Ba5Cd5Zn in Amm2, +2% biaxial strain in the (001) plane, other dimensions held by r2SCAN meta-GGA → mean nearest-neighbour (NN) spacing 3.302 angstrom, shortest Zn nearest-neighbour distance 2.850 angstrom, maximum first-shell Zn–neighbour separation r_max 2.852 angstrom